Simulation summary

According to PBEsol+D3, trigonal ordered Mg0.25Cd0.5Hg0.25S (P3m1) has a mh* (harmonic average over directions) of 0.337 m₀.

According to SCAN, hexagonal Ba3Sb2P (P-62m) has a mh* (harmonic average over directions) of 0.641 m₀.

At the rev-vdW-DF2 level, monoclinic SnS (P2_1/m) (under biaxial strain of +2% in the (001) plane, other dimensions fixed) shows a mh* (harmonic average over directions) of 0.173 m₀, an energy difference ΔE with respect to the unstrained lattice of 5.507 meV/atom and an average in-plane normal stress (+ tensile, − compressive) of 1.777 GPa. When unstrained SnS (orthorhombic, Pnma) is measured, the hole mass is 0.95 m_e (density-of-states).

According to GGA-PBEsol, triclinic ordered Ba2Cu2Te0.5S0.5Se2 (P-1) (remark: doubtful) has a mh* (harmonic average over directions) of 0.477 m₀.

According to SCAN+rVV10, orthorhombic Li2HgGeS2Se2 (Fmm2) (remark: doubtful) has a mh* (harmonic average over directions) of 1.085 m₀.

At the r2SCAN+rVV10 level, trigonal SiSe2 (P-3m1) ((0001)-plane biaxial strain: +1.5%) shows a mh* (harmonic average over directions) of 0.415 m₀, an energy difference ΔE with respect to the unstrained lattice of 5.782 meV/atom and an average in-plane normal stress (+ tensile, − compressive) of 2.849 GPa.

According to rev-vdW-DF2, orthorhombic C3S2 (Cmce) has a mh* (harmonic average over directions) of 0.811 m₀.

At the MS0 level, trigonal SrZn7O8 (P3m1) shows a mh* (harmonic average over directions) of 0.727 m₀.

According to r²SCAN, tetragonal OsIn3 (P4_2/mnm) has a mh* (harmonic average over directions) of 0.585 m₀, a Voigt–Reuss–Hill shear modulus of 59.43 GPa, an E_VRH of 149.9 GPa, a C11 of 182.4 GPa and a C12 of 72.74 GPa.

At the r2SCAN+D3(BJ)-ATM level, trigonal HgHfN2 (P3m1) shows a mh* (harmonic average over directions) of 0.282 m₀.

According to r2SCAN-L, trigonal Cs2NiTeO6 (P-3m1) (remark: doubtful) has a mh* (harmonic average over directions) of 5.413 m₀.

According to rev-vdW-DF2, hexagonal ZrS2 (P6_3mc) ((0001)-plane biaxial strain: -1%) has a mh* (harmonic average over directions) of 0.732 m₀, an energy difference ΔE with respect to the unstrained lattice of 2.430 meV/atom and an average in-plane normal stress (+ tensile, − compressive) of -1.613 GPa.

At the EV93 level, monoclinic CaGa4O7 (C2/c) (remark: doubtful) shows a mh* (harmonic average over directions) of 1.981 m₀.

At the OFR2 level, C8H10 (P21/c) (at 4 GPa) (remark: doubtful) shows a mh* (harmonic average over directions) of 3.702 m₀.

At the GGA-PBEsol level, tetragonal Na2SeCl2Br4 (I4/m) shows a mh* (harmonic average over directions) of 0.969 m₀.

According to EV93, rhombohedral Cd6S5Te (R3) ([1-100] axis strained by +1%, remaining dimensions unchanged) has a mh* (harmonic average over directions) of 0.541 m₀.